First-principles data

Q: What does HSE06 give for Li on B's site in zinc-blende BP [F-43m] (with the pure elements as reservoirs) (remark: not checked against measurements)?
A: The midgap formation energy is 3.94 eV, the most stable charge state with the Fermi level at midgap is -1 e, the formation energy at the VBM for charge state +1 is 4.04 eV, the formation energy at the VBM for charge state 0 is 4.37 eV, the formation energy at the VBM for charge state -1 is 4.92 eV and the formation energy at the VBM for charge state -2 is 6.08 eV.

Task: estimate the r²SCAN with HSE06 band edges result for Mn on Al's site in rhombohedral LaAlO3 [R-3c] (with the pure elements as reservoirs) (remark: not checked against measurements).
Answer: midgap formation energy 2.98 eV and most stable charge state with the Fermi level at midgap 1 e

Task: estimate the HSE06 result for interstitial Pt in monoclinic As2Se3 [P21/c] (with the pure elements as reservoirs) (remark: a lower state may be missing; a hybrid suits this metal reservoir poorly; not checked against measurements).
Answer: midgap formation energy 0.22 eV, most stable charge state with the Fermi level at midgap 0.00 e, formation energy at the VBM for charge state +2 -1.40 eV, formation energy at the VBM for charge state 0 0.22 eV and formation energy at the VBM for charge state -2 3.69 eV

Task: estimate the HSE06 result for Sc on Bi's site in BiSbTe3 [P2/m] (an ordered alloy, with the pure elements as reservoirs) (remark: an unsure finite-size correction; a hybrid suits this metal reservoir poorly; not checked against measurements).
Answer: midgap formation energy -2.97 eV, most stable charge state with the Fermi level at midgap 0.00 e and formation energy at the VBM for charge state 0 -2.97 eV

Q: What does HSE06 give for the Ir_Y defect in rhombohedral YOF (μi = μi(pure element) for every species) (remark: a hybrid suits this metal reservoir poorly; not checked against measurements)?
A: The midgap formation energy is 10.45 eV, the most stable charge state with the Fermi level at midgap is -1 e, the formation energy at the VBM for charge state +3 is 4.93 eV, the formation energy at the VBM for charge state +2 is 5.77 eV, the formation energy at the VBM for charge state 0 is 10.64 eV and the formation energy at the VBM for charge state -1 is 13.76 eV.

Q: What does r²SCAN with HSE06 band edges give for Ni on Ba's site in rhombohedral BaTiO3 [R3m] (with the pure elements as reservoirs) (remark: not checked against measurements)?
A: The midgap formation energy is 6.52 eV and the most stable charge state with the Fermi level at midgap is 0.00 e.

Q: What does r²SCAN with HSE06 band edges give for the Si_N defect in InN (μi = μi(pure element) for every species) (remark: an unsure finite-size correction; not checked against measurements)?
A: The midgap formation energy is 0.44 eV.

Task: estimate the HSE06 result for the N_i defect in zinc-blende ZnS (μi = μi(pure element) for every species) (remark: a lower state may be missing; not checked against measurements).
Answer: midgap formation energy 4.01 eV, most stable charge state with the Fermi level at midgap 0.00 e, formation energy at the VBM for charge state +1 2.89 eV, formation energy at the VBM for charge state 0 4.01 eV and formation energy at the VBM for charge state -1 6.38 eV